Crystal, Symmetry, Method, ⟨V_Bader⟩(N) [Å^3], ⟨V_Bader⟩(H) [Å^3], ⟨V_Bader⟩(Cu) [Å^3], ⟨V_Bader⟩(C) [Å^3], ⟨V_Bader⟩(O) [Å^3], ⟨V_Bader⟩(S) [Å^3]
C10H15ClCuN2O2S, P-1, r2SCAN+rVV10, 12.7, 5.9, 11.9, 9.3, 15.4, 20.3